First-principles data

| Compound | Space group | System | Functional | Remark | Density of states within about 0.4 eV of the Fermi energy [states/eV per atom] |
|---|---|---|---|---|---|
| AgCd | Pm-3m | - | DFT-PBE | - | 0.247 |
| Ge3 Ti5 | P6_3/mcm | neutral C at an interstitial site, cell size N_atoms = 32 | DFT-PBE | - | 0.697 |
| Al6 Co5 Ru1 | P4/mmm | - | DFT-PBE | - | 0.419 |
| Ge1 Pd1 Pt3 Si3 | Pm | substitutional As on the Si site (next to 2 Pd, 4 Pt and 2 Si), +1.5% biaxial strain in the (100) plane (indexed on the ordered cell), 8.33% As doping | DFT-PBEsol | - | 0.301 |
| WMo2SnTe8 | Pm | As substituting for Te (site 8 of 8), 1 in 16 | r2SCAN+D3(BJ) | - | 0.425 |
| Li1 Pt2 | Fd-3m | substitutional Bi on the Li site, 25% Bi-doped | DFT-PBE | - | 0.499 |
| C4 Mo1 Si3 | P3m1 | substitutional Al on the Si site (site 3 of 3), site fraction 1/12 | DFT (r2SCAN) | doubtful: the average over energy may be far from the value at the Fermi level itself, and can even change the other way | 0.267 |
| Pt6Ge2Si | P31m | - | DFT (LDA) | - | 0.217 |